Simulation summary

Calculations on the reaction O-[C3H9Si]* + Y(MeCp)3 → O-Y(MeCp)2* + [C3H9Si]MeCp (Y(MeCp)3 = tris(methylcyclopentadienyl)yttrium) at a full inhibitor layer of (dimethylamino)trimethylsilane (bound by SiMe3(NMe2) + H* → SiC3H9* + C2H7N; 2.8 per nm²) on a-SiO2 (4.1 OH/nm²) (1.45 nm² supercell, gas pressure 10 Pa) with transition-state theory on HSE06-D3(BJ)//r²SCAN+rVV10 (remark: not checked against measurements; a higher saddle may lie on the way; one patch of a glass that a learned potential made; the slab has a lower form; with estimated vibrations) yield a log10 of the rate constant from the adsorbed state in s⁻¹ at 250 °C of -24.8.
With transition-state theory on rev-vdW-DF2//r²SCAN+rVV10, we obtain for the reaction MoO2Cl2 → MoOCl2* + O* at a full inhibitor layer of butanal (bound by butanal → C4H7O* + ½ H2; 3.8 per nm²) on clean Ru(0001) (1.57 nm² supercell, gas pressure 10 Pa) (remark: not checked against measurements; a higher saddle may lie on the way; an unconfirmed saddle; the inhibitors move aside, over an unknown barrier; with estimated vibrations) a log10 of the rate constant from the adsorbed state in s⁻¹ at 400 °C of 10.4.
Calculations on the reaction Hf(NEtMe)4 → HfC12H32N4(H)* (in which the surface's O-H bond parts, with what it took from the surface in brackets; Hf(NEtMe)4 = tetrakis(ethylmethylamido)hafnium) on a-HfO2 (6.7 OH/nm²) (1.19 nm² supercell, gas pressure 10 Pa) with transition-state theory on optB88-vdW//r²SCAN+rVV10 (remark: r2SCAN+rVV10 missed its lab check on sticking probabilities; crowded by its periodic images; includes a rearrangement of the surface; one patch of a glass that a learned potential made; with estimated vibrations) yield a log10 of the rate constant from the adsorbed state in s⁻¹ at 250 °C of 8.1.
With transition-state theory on rev-vdW-DF2//r²SCAN+rVV10, we obtain for the reaction Ru(EtCp)(dmpd) → Ru(dmpd)* + EtCp* (Ru(EtCp)(dmpd) = (2,4-dimethylpentadienyl)(ethylcyclopentadienyl)ruthenium) at a full inhibitor layer of butanethiol (bound by BuSH → C4H9S* + ½ H2; 6.1 per nm²), less one molecule per cell, on clean Cu(111) (1.48 nm² supercell, gas pressure 10 Pa) (remark: not checked against measurements; a surface atom is drawn up, over an unknown barrier; from a constrained structure, not a true saddle; its electronic state is in doubt; with estimated vibrations) a log10 of the rate constant from the adsorbed state in s⁻¹ at 250 °C of -27.2.
Calculations on the reaction Ru(cymene)(chd) → Ru(cymene)* + chd* (Ru(cymene)(chd) = (1,3-cyclohexadiene)(p-cymene)ruthenium) at a full inhibitor layer of butanethiol (bound by BuSH → C4H9S* + ½ H2; 5.6 per nm²), less one molecule per cell, on pristine TiN(100) (1.78 nm² supercell, gas pressure 10 Pa) with transition-state theory on optB88-vdW//r²SCAN+rVV10 (remark: not checked against measurements; from a constrained structure, not a true saddle; the reference layer relaxed to a lower form; with estimated vibrations) yield a log10 of the rate constant from the adsorbed state in s⁻¹ at 250 °C of -71.4.
Calculations on the reaction C2H5S* + H2 → EtSH + H* at a full inhibitor layer of ethanethiol (bound by EtSH → C2H5S* + ½ H2; 6.1 per nm²) on bare W(110) (1.48 nm² cell, gas at 10 Pa) with transition-state theory on rev-vdW-DF2//r²SCAN+rVV10 (remark: r2SCAN+rVV10 missed its lab check on layers' densities and losses; a higher saddle may lie on the way; an unconfirmed saddle; the saddle covers only an earlier part of the step) yield a log10 of the rate constant from the adsorbed state in s⁻¹ at 250 °C of 1.4 and a log10 of the reactive uptake coefficient at 250 °C of -12.7.
Calculations on the reaction N-H* + Hf(NMe2)4 → N-Hf(NMe2)3* + HNMe2 (Hf(NMe2)4 = tetrakis(dimethylamido)hafnium) at a full inhibitor layer of octylphosphonic acid (bound by OctPO3H2 + NH2* → PC8H18O3* + NH3; 4.3 per nm²), less one molecule per cell, on amorphous Si3N4 surface with 4.3 NH2 nm⁻² and 4.3 NH nm⁻² (1.16 nm² supercell, gas pressure 10 Pa) with transition-state theory on HSE06-D3(BJ)//r²SCAN+rVV10 (remark: not checked against measurements; from a constrained structure, not a true saddle; its edge-sharing tetrahedra may be unusually reactive; one patch of a glass that a learned potential made; the reference layer relaxed to a lower form; the slab has a lower form; with estimated vibrations) yield a log10 of the rate constant from the adsorbed state in s⁻¹ at 250 °C of -42.9.